First-principles data

Within r2SCAN+D3(BJ)-ATM, BiSc2LaO6 [R3, #146] is found to have a bulk elastic modulus of 130 GPa.
Within PBE+D3(BJ), a sheet of W2Mo2STe7 (+0.75% biaxial strain in its plane) is found to have a computed energy gap of 0.00 eV.
Within DFT (r2SCAN), Zn2MgO3 [P6_3mc, #186] (on the lattice of CdZn2O3) is found to have a bulk elastic modulus of 86 GPa.
Within RPBE, silicon(IV) oxide [Cc, #9] (remark: doubtful) is found to have a directional harmonic mean hole mass ⟨1/m_h*⟩⁻¹ of 2.575 m_0.